HSE06 gives substitutional N at the O site in low-density amorphous InGaZnO$_4$ (ρ = 5.53 g/cm³) (on O site, pre-defect bond distances 1.88 Å to Ga and 1.96/2.03/2.12 Å to Zn) (remark: a learned potential made the glass; not checked against measurements, and a related check on crystals missed; a single hole may be bound too weakly; one site in one model; includes a lasting rearrangement of the glass) an effective correlation energy U of -0.83 eV. TASK gives an O-vacancy defect near the SiO$_2$–4H-SiC(11-20) interface (distance to interface 2 = 1.7 Å, in a-SiO$_2$, Si coordination number 2) (remark: one site in one model; the carrier is trapped on other atoms nearby; the defect moves or rebonds away from this site; the same calculation in HSE06 missed its lab check) an effective correlation energy U (charge -1) of 0.27 eV.